First-principles data

[PBEsol] Ca2LaNbO6 (No. 87): electron effective mass = 0.93 m_e
[r2SCAN+SOC] AgAl2AsSe2 (No. 119): electron effective mass = 0.18 m_e
[mTASK] Rb2TlPO4 (No. 44): electron effective mass = 1.49 m_e
[TASK] InB3N4 (P-43m): electron effective mass = 0.81 m_e
[r2SCAN] MgCdIn4O8 (F-43m): electron effective mass = 0.23 m_e
[PBEsol] ZnCd3STe3 (No. 160) (remark: doubtful: the gap is so narrow that the bands may be inverted): electron effective mass = 0.06 m_e
[LDA] Pb2SnI6 (No. 12): electron effective mass = 0.30 m_e
[r2SCAN+D4] Sr4CdO5 (No. 139): electron effective mass = 0.48 m_e
[r2SCAN+SOC] B5N2P2As (No. 160): electron effective mass = 0.44 m_e
[AM05] ScInY2N4 (No. 12): electron effective mass = 0.37 m_e
[r2SCAN] K2NaBi (F-43m): electron effective mass = 0.08 m_e
[PBEsol] HgSc4Sb4S (No. 160): electron effective mass = 0.36 m_e
[r2SCAN] Sr2MnTeO6 (Fm-3m) (remark: not the ground state): electron effective mass = 0.34 m_e
[r2SCAN] Ag2LiGaF6 (No. 225): electron effective mass = 0.47 m_e
[r2SCAN] Mg2HgZnS4 (No. 115): electron effective mass = 0.23 m_e
[HSE06] AuBiO2 (No. 12): electron effective mass = 0.34 m_e
[PBEsol] YLaAl2O6 (R-3): electron effective mass = 0.53 m_e
[PBEsol+D3(BJ)] H6S2IBr (R3m) (remark: doubtful: it relaxed to a cell whose proportions differ from the given one's by over 8%): electron effective mass = 0.54 m_e
[PBEsol] CsKNa2Se2 (No. 99): electron effective mass = 0.24 m_e
[mBJ] In3AlGa2Sb6 (No. 157): electron effective mass = 0.05 m_e
[PBEsol] Zn3SnS4 (No. 121): electron effective mass = 0.49 m_e
[r2SCAN] Pb6CdSTe6 (No. 160): electron effective mass = 0.18 m_e
[r2SCAN] Mg2CdHg4Te7 (No. 160) (remark: doubtful: the gap is so narrow that the bands may be inverted): electron effective mass = 0.03 m_e
[LDA] Br2ICl (No. 12): electron effective mass = 1.19 m_e